Calculated properties

| Formula | Symmetry | Theory | Real relative permittivity (n² − k²) at 633 nm | Absorptive part ε2 of the complex permittivity for 633 nm light |
|---|---|---|---|---|
| Ca2Pt4InAl3 | P-4m2 | r2SCAN | -12 | 12 |
| Rh5PdGa6 | Immm | r2SCAN | 0.88 | 12 |